InBN2 [P-4m2] by LDA (remark: doubtful) => average high-frequency dielectric constant 7.758, n∞ (orientational average) 2.785